Calculated properties

* hydroxylated α-cristobalite SiO2(101) (single silanols, 4.9 OH/nm²), band of the antisymmetric deformation of CH3 bonded to C (12 modes per cell) at the reacting site after the step O-H* + Hf(OiPr)4 → O-Hf(OiPr)3* + iPrOH, 1.6 nm² supercell: DFT (PBEsol) (remark: not checked against measurements; another conformer than in r2SCAN+rVV10; the product may have lower forms) IIR per cell (E ⊥ surface) 16 km/mol